Ti₂GaC MAX phase (+2.4% [0001] uniaxial strain, lateral dimensions fixed) was studied in DFT (r2SCAN), where its avg. NN distance r_NN equals 2.306 Å, its minimum first-shell distance around Ga equals 2.877 Å and its maximum distance from Ga to its first-shell neighbors equals 3.071 Å.
Ga3Al3N5P [Pmm2] was studied in TPSS, where its spectral reflectance at 589 nm equals 19.17 %, its refractive index at 589 nm equals 2.553, its Im(ñ) at 589 nm equals 0.097, its refractive index at 193 nm equals 2.496 and its Im(ñ) at 193 nm equals 1.928.
MgAg₂MoSe₄ [I4̄] was studied in hybrid DFT (HSE06) (remark: not the ground state), where its mass per unit volume equals 5.093 g cm⁻³, its avg. NN distance r_NN equals 2.508 Å, its length of lattice vector a equals 6.050 Å, its unit-cell edge length c equals 11.61 Å and its average distance from the Mo site to its 4 nearest neighbors equals 2.427 Å.
CsH [Fm-3m] (on the lattice of RbH) was studied in DFT-PBEsol, where its Poisson's ratio ν_H in the Hill approximation equals 0.275, its v_L (polycrystal) equals 2.640 km/s, its v_t (polycrystal) equals 1.471 km/s and its Debye temperature from elastic wave velocities equals 164.6 K.
ordered ReSe₁.₅Te₀.₅ [P6̄m2] was studied in r2SCAN+D3(BJ) (remark: doubtful), where its mean atomic volume equals 21.8 Å³/atom.
Within PET-OMat-S+D3(BJ) (machine-learned potential), Mg3Zn3S2Se4 [P3m1] (at 2 GPa) is found to have a mean atomic volume of 22.3 Å³/atom.
Within DFT-PBEsol, Ti₂WAl₂ [C2/m] (+1.2% equibiaxial strain in (001)) is found to have a mean atomic volume of 15.9 Å³/atom.
alpha-Bi₂SeO₅ was studied in rVV10, where its m_h* (harmonic average over directions) equals 1.550 m0.
Fe₂Pd₄SeS₃ [Cm] was studied in PET-OMat-S (machine-learned potential), where its ΔE_f equals -0.30 eV atom⁻¹.
ordered Cd₀.₂Zn₀.₈Se [I4̄m2] (in the PbZn₄Se₅ lattice) was studied in TASK, where its m_e* equals 0.15 m0.
Within DFT (LDA), pyrite-type MnTe₂ [Pa3̄] (remark: doubtful: it includes the strain energy of another functional's geometry) is found to have a total-energy difference E − E_R3̄m of 238.1 meV/atom.
Within DFT (r2SCAN), MoCo₃Si₄ [R3] (+3% equibiaxial strain in (101̄0)) is found to have a unit-cell edge length c of 8.259 Å, a mass per unit volume of 6.556 g cm⁻³, an avg. NN distance r_NN of 2.313 Å, a minimum first-shell distance around Mo of 2.395 Å, a maximum distance from Mo to its first-shell neighbors of 2.895 Å and a relative change in the (101̄0) interplanar spacing of -2.319 %.